Computed values

Within r2SCAN meta-GGA, triclinic Ba2Zn2B6O13 (P-1, triclinic) is found to have a formation enthalpy of -2.63 eV atom⁻¹. SmPdZn (P-62m) was studied in r2SCAN meta-GGA, where its shear modulus equals 28.2 GPa, its Young's modulus of elasticity equals 76.8 GPa, its lateral contraction ratio ν equals 0.36, its calculated density equals 8.83 g/cm^3, its K equals 91.7 GPa and its A^U equals 0.18. CaCoTa2N4 (Cmcm) was studied in r2SCAN meta-GGA, where its plasma frequency equals 0.65 eV, its RMS Fermi velocity equals 2.03 ×10⁵ m/s, its ρ0λ product equals 263 ×10⁻¹⁶ Ω m², its minimum plasma frequency equals 0.28 eV, its plasma frequency along the direction where it is highest equals 0.98 eV and its ρ × λ (best axis) equals 121 ×10⁻¹⁶ Ω m². Within r2SCAN meta-GGA, triclinic AgCuCd2F8 (P-1, triclinic) is found to have a me* (DOS) of 13 m_0, an effective density of states for electrons at T = 300 K of 1.2e+21 cm⁻³, a spacing of the two lowest conduction bands in the spin channel of the CBM of 1.87 eV, a spin splitting between the conduction band edges of 1.09 eV, a hole eff. mass of 20 m_0 and a hole DOS effective mass of 11 m_0. Within r2SCAN meta-GGA, orthorhombic MgAg6Zn5 (Cmmm, orthorhombic) is found to have a lightness (L*) of 83, an a* coordinate in CIELAB color space of 14, a b* (CIELAB color) of 3 and a C* (CIELAB color) of 14. Within r2SCAN meta-GGA, orthorhombic CaYZn4 (Immm, orthorhombic) is found to have a B0 of 61 GPa. monoclinic CaIn2I4 (C2/m, monoclinic) was studied in r2SCAN+rVV10 shifted to the HSE06 gap, where its E_onset (direct absorption, α = 1/μm) equals 3.04 eV, its theoretical blueshift of the absorption onset from the bandgap equals 0.17 eV, its E_onset (direct absorption, α = 10/μm) equals 3.16 eV, its α at 589 nm (direct transitions only) equals 0.00 per μm and its limiting efficiency of a 0.5-micrometre-thick solar cell based on the direct absorption spectrum equals 3.8 %. Within r2SCAN+U, tetragonal MgTi2O4 (I4_1/a, tetragonal) is found to have a shear modulus of 65.7 GPa, a Young's modulus of elasticity of 174 GPa, a lateral contraction ratio ν of 0.32, a calculated density of 3.89 g/cm^3, a K of 162 GPa and an A^U of 0.33. Measurements on MgTi2O4 (spinel, Fd-3m) find a density of 4.05 g/cm³ (pycnometry). Within HSE06 hybrid DFT, tetragonal Ce2VZnAs2O2 (P-4m2, tetragonal) is found to have a theoretical band-gap energy of 0.00 eV. orthorhombic ordered Ba0.25Sr0.75 (Pmmm, orthorhombic) was studied in r2SCAN meta-GGA, where its elastic tensor component C44 equals 11.3 GPa, its elastic tensor component C55 equals 2.2 GPa and its elastic tensor component C66 equals 11.7 GPa. cubic Ce6Mg23P (Fm-3m, cubic) was studied in r2SCAN meta-GGA, where its dNN(Ce–P) equals 2.91 Å and its distance between nearest magnesium atoms equals 2.97 Å. MgNiGa4 (Cmcm) was studied in r2SCAN meta-GGA, where its mean Bader charge on magnesium atoms equals 1.60 e, its mean Bader charge on nickel atoms equals -0.94 e and its mean Bader charge on gallium atoms equals -0.16 e.